{"formula": "CaRuC", "sg": "P4/nmm", "xc": "PBEsol+DMFT", "largest lasting moment of a d shell in the paramagnet [μB]": 0.038, "largest instantaneous moment of a d shell [μB]": 1.486, "mass enhancement of the quasiparticles": 1.047}
{"formula": "Y3Co7Ni2", "sg": "R-3m", "xc": "PBEsol+DMFT", "largest lasting moment of a d shell in the paramagnet [μB]": 0.472, "largest instantaneous moment of a d shell [μB]": 1.513, "mass enhancement of the quasiparticles": 1.773}
{"formula": "ScVO3", "sg": "Pnma", "xc": "PBEsol+DMFT", "largest lasting moment of a d shell in the paramagnet [μB]": 1.913, "largest instantaneous moment of a d shell [μB]": 2.136}
{"formula": "Ni3Cu", "sg": "Pmm2", "xc": "PBEsol+DMFT", "largest lasting moment of a d shell in the paramagnet [μB]": 0.328, "largest instantaneous moment of a d shell [μB]": 1.024, "mass enhancement of the quasiparticles": 2.283}
{"formula": "Co3Pt2Cu", "sg": "C2/m", "case": "-2.25% biaxial strain in the (001) plane", "xc": "PBEsol+DMFT", "largest lasting moment of a d shell in the paramagnet [μB]": 1.210, "largest instantaneous moment of a d shell [μB]": 1.754, "mass enhancement of the quasiparticles": 2.662}
{"formula": "Zr2OsCo", "sg": "R-3m", "case": "+1.5% biaxial strain in the (110) plane", "xc": "PBEsol+DMFT", "remark": "not the ground state", "largest lasting moment of a d shell in the paramagnet [μB]": 0.731, "largest instantaneous moment of a d shell [μB]": 1.553, "mass enhancement of the quasiparticles": 2.048}
{"formula": "Co2AlGa2", "sg": "P-3m1", "case": "on the lattice of Co2AlSi2", "xc": "PBEsol+DMFT", "largest lasting moment of a d shell in the paramagnet [μB]": 0.153, "largest instantaneous moment of a d shell [μB]": 1.317, "mass enhancement of the quasiparticles": 1.321}
{"formula": "Nb6NiGa", "sg": "Pm-3", "xc": "PBEsol+DMFT", "largest lasting moment of a d shell in the paramagnet [μB]": 0.164, "largest instantaneous moment of a d shell [μB]": 1.743, "mass enhancement of the quasiparticles": 1.192}
{"formula": "Hf4TiN4", "sg": "I4/m", "xc": "PBEsol+DMFT", "largest lasting moment of a d shell in the paramagnet [μB]": 0.173, "largest instantaneous moment of a d shell [μB]": 1.503, "mass enhancement of the quasiparticles": 1.100}
{"formula": "HfTaNb", "sg": "P3m1", "xc": "PBEsol+DMFT", "largest lasting moment of a d shell in the paramagnet [μB]": 0.145, "largest instantaneous moment of a d shell [μB]": 1.741, "mass enhancement of the quasiparticles": 1.055}
{"formula": "FeCo2Sn", "sg": "P4/mmm", "case": "-1.6% biaxial strain in the (001) plane", "xc": "PBEsol+DMFT", "largest lasting moment of a d shell in the paramagnet [μB]": 2.489, "largest instantaneous moment of a d shell [μB]": 2.696}
{"formula": "TiIrCo4", "sg": "F-43m", "case": "+2.4% uniaxial strain along [001]", "xc": "PBEsol+DMFT", "largest lasting moment of a d shell in the paramagnet [μB]": 0.620, "largest instantaneous moment of a d shell [μB]": 1.604, "mass enhancement of the quasiparticles": 1.825}
{"formula": "HfZr3TiO10", "sg": "R3m", "xc": "PBEsol+DMFT", "largest lasting moment of a d shell in the paramagnet [μB]": 0.025, "largest instantaneous moment of a d shell [μB]": 1.141}
{"formula": "BaLaNiSbO6", "sg": "Cm", "case": "at 2 GPa", "xc": "PBEsol+DMFT", "largest lasting moment of a d shell in the paramagnet [μB]": 1.864, "largest instantaneous moment of a d shell [μB]": 1.903}
{"formula": "CoPt6Pd5", "sg": "Cmmm", "xc": "PBEsol+DMFT", "largest lasting moment of a d shell in the paramagnet [μB]": 1.735, "largest instantaneous moment of a d shell [μB]": 1.962}
{"formula": "TiNbCo5Pt", "sg": "Pmm2", "xc": "PBEsol+DMFT", "largest lasting moment of a d shell in the paramagnet [μB]": 0.324, "largest instantaneous moment of a d shell [μB]": 1.726, "mass enhancement of the quasiparticles": 1.539}
{"formula": "Hf3FeIr2", "sg": "P4/mmm", "case": "-2.4% biaxial strain in the (001) plane", "xc": "PBEsol+DMFT", "largest lasting moment of a d shell in the paramagnet [μB]": 0.722, "largest instantaneous moment of a d shell [μB]": 1.799, "mass enhancement of the quasiparticles": 1.470}
{"formula": "Ni2AgIn4", "sg": "R-3m", "xc": "PBEsol+DMFT", "largest lasting moment of a d shell in the paramagnet [μB]": 0.052, "largest instantaneous moment of a d shell [μB]": 0.944, "mass enhancement of the quasiparticles": 1.135}
{"formula": "Pd3Al", "sg": "Pm-3m", "xc": "PBEsol+DMFT", "largest lasting moment of a d shell in the paramagnet [μB]": 0.043, "largest instantaneous moment of a d shell [μB]": 0.697, "mass enhancement of the quasiparticles": 1.067}
{"formula": "VSn3S7Se", "sg": "P3m1", "xc": "PBEsol+DMFT", "largest lasting moment of a d shell in the paramagnet [μB]": 1.543, "largest instantaneous moment of a d shell [μB]": 2.211, "mass enhancement of the quasiparticles": 2.509}
{"formula": "NiRhAl2", "sg": "Fm-3m", "xc": "PBEsol+DMFT", "largest lasting moment of a d shell in the paramagnet [μB]": 0.097, "largest instantaneous moment of a d shell [μB]": 1.088, "mass enhancement of the quasiparticles": 1.184}
{"formula": "Rh5Ni3", "sg": "Cmmm", "case": "on the lattice of Cu5Ni3", "xc": "PBEsol+DMFT", "largest lasting moment of a d shell in the paramagnet [μB]": 0.198, "largest instantaneous moment of a d shell [μB]": 1.272, "mass enhancement of the quasiparticles": 1.403}
{"formula": "Cr5Se4", "sg": "I4/m", "xc": "PBEsol+DMFT", "largest lasting moment of a d shell in the paramagnet [μB]": 0.486, "largest instantaneous moment of a d shell [μB]": 1.957}
{"formula": "MoNi2Si2", "sg": "I4/mmm", "xc": "PBEsol+DMFT", "largest lasting moment of a d shell in the paramagnet [μB]": 0.140, "largest instantaneous moment of a d shell [μB]": 1.738, "mass enhancement of the quasiparticles": 1.170}